Computed values

At the MS2 level, Ga2PN (space group C2/m) shows a DOS near EF (about ±0.4 eV) of 0.054 states/eV per atom. According to EAM (force field), the (100) surface plane of Co1 Fe1 (space group No. 65) (thickness t = 8.3 Å) has a γ_surf of 2.00 J m⁻². According to r2SCAN+SOC, the (11-20) surface of SnGe (space group P63/mmc) (9.7 Å film) (remark: doubtful: it includes the strain energy of another functional's geometry) has a γ_surf of 0.60 J m⁻². According to r2SCAN+rVV10, a nanosheet of Br2 Ni1 (space group No. 166) (2-layer slab) has an IP of 6.60 eV. At the revTPSS level, Ir3Co5 (space group Fmm2) (under -3.6% of biaxial strain in the (100) plane ({11-20} on the underlying hexagonal axes)) shows a DOS near EF (about ±0.4 eV) of 1.056 states/eV per atom, an electron spin polarization in an energy window around EF of -13.12 % and a maximum local spin moment of 1.618 μ_B. At the DFT-PBE level, Mg1 O3 Zn2 (space group No. 156) shows an a of 3.271 Å, a c lattice constant of 7.976 Å, a density of 4.563 g/cc, a ⟨dNN⟩ of 1.995 Å and a mean Mg–neighbor distance (4 nearest neighbors) of 1.988 Å. According to PBE+D3(BJ), a S-on-P substitution in zinc blende InP (space group No. 216) (substituted fraction x = 1/16) has a calculated largest Eg near the Fermi energy of 0.360 eV and a calculated HOMO-LUMO gap of 0.000 eV. As measured, undoped InP (F-43m) has a band gap of 1.3 eV (300 K). At the DFT-PBE level, a neutral Zn vacancy in wurtzite ZnS (space group No. 186) (36-atom supercell at -1% equibiaxial strain parallel to (0001), Zn-rich growth conditions) shows a defect formation energy of 4.03 eV. At the AM05 level, the (0001) surface of D019 WCo3 (space group P63/mmc) (4.1 Å film) (remark: doubtful: it includes the strain energy of another functional's geometry) shows a γ_surf of 3.28 J m⁻². At the DFT (r2SCAN) level, the (001) surface plane of FeB-type MnB (space group No. 62) (thickness t = 8.2 Å) (remark: doubtful: it includes the strain energy of another functional's geometry) shows a γ_surf of 3.41 J m⁻². At the PBE+rVV10L level, a neutral Ba vacancy in Ba2ZrHfO6 (space group P4/mmm) (30-atom cell, from the pure elements) (remark: doubtful: it includes the strain energy of another functional's geometry) shows a defect formation energy of 8.54 eV. According to DFT (LDA), a nanosheet of Pt1 S2 Se6 Sn3 (remark: doubtful) has a CBM depth below vacuum of 5.14 eV. According to DFT (LDA), the (001) surface plane of VO₂(R) (thickness t = 5.6 Å) has a γ_surf of 1.67 J m⁻². According to DFT-PBE, Cd6 Se1 Te5 (space group No. 157) has a calculated VBM–CBM gap of 0.53 eV. At the MS2 level, the (110) surface plane of Ga1 Li1 S2 (space group No. 122) (thickness t = 10.0 Å) shows a CBM depth below vacuum of 3.39 eV. According to PW91, the (101̄1) surface plane of gray antimony (Sb) (thickness t = 10.8 Å) has a vacuum work function of 4.47 eV. Experimentally, Sb (R-3m) has a work function of 4.55 eV (polycrystal, preferred literature value). According to DFT-PBEsol, ordered Ta₀.₅Nb₀.₅As (space group No. 8) has an average volume per atom of 17.1 Å³ per atom. According to DFT-PBE, the (110) surface plane of Lu1 N2 Y1 (space group No. 123) (thickness t = 9.5 Å) has a CBM depth below vacuum of 2.90 eV. According to r2SCAN+rVV10, a neutral Pd vacancy (next to 2 Pd, 2 Pt and 6 Si) in IrPtPd2Si4 (space group Pm) (32-atom cell, from the pure elements) (remark: doubtful: it includes the strain energy of another functional's geometry) has a defect formation energy of 2.25 eV. At the PET-OMAD-S+D3(BJ) (machine-learned potential) level, B4 N3 P1 (space group No. 166) shows an average volume per atom of 10.6 Å³ per atom. According to PBE+D3(BJ), the (001) surface plane of ordered Sn₀.₂₅Ge₀.₇₅ (space group No. 12) (H-passivated thin film, t = 7.2 Å) has a CBM depth below vacuum of 3.81 eV. According to optB88-vdW, the (100) surface of GeSiO4 (space group Pmn21) (4.2 Å film) (remark: doubtful: it includes the strain energy of another functional's geometry) has a γ_surf of 2.39 J m⁻². At the PET-OMat-S (machine-learned potential) level, Se substituting for Cl in LiCl (space group Immm) (under +1.5% of biaxial strain in the (110) plane, 1 in 27) shows a substitution energy of 2.98 eV. At the r2SCAN+rVV10 level, a neutral Pd vacancy in Co1 Ni1 Pd1 (space group No. 156) (pure-element reservoirs, 27-atom supercell) (remark: doubtful: it includes the strain energy of another functional's geometry) shows a defect formation energy of 1.24 eV.